Compound, System, Theory, Remark, Computed gap of the thin slab with its surface states (before the step) [eV], "Computed gap of the thin slab with its surface states (after the step, with any gaseous product gone) [eV]"
amorphous SiO₂ with 4.1 × 10¹⁴ F atoms/cm², "etch step (*O)2SiF2 + HF(g) + H2O(g) → (*O)SiF3 + *OH + H2O(g) (HF breaking the Si-O back bond, with H2O as the proton's relay; once the site has reacted with 1 HF), Si site with initial bond lengths Si-F 1.56, 1.57 Å and Si-O 1.60, 1.60 Å, breaking the 1.60 Å bond, 1.45 nm² cell", r2SCAN+rVV10, "one edge is a state of the slab's back; one patch of a glass that a learned potential made; one site of one small amorphous model; the surface is metastable, as it has a lower form", 6.51, 6.56